compound, symmetry, system, theory, average volume per atom [Å3/atom]
C2 Mo1 Ta3 Zn2, P3m1, -, r2SCAN+SOC, 14.0
Br2 Se1 Sr2, C2/m, -, r2SCAN+rVV10, 33.9
Cl1 O6 Pt1 Rb1, P312, uniaxial strain ε = -1% along [0001], SevenNet-0 (machine-learned potential), 15.3
Al2 In1 N3, P3m1, uniaxial strain ε = +2% along [0001], PET-OMat-S (machine-learned potential), 12.5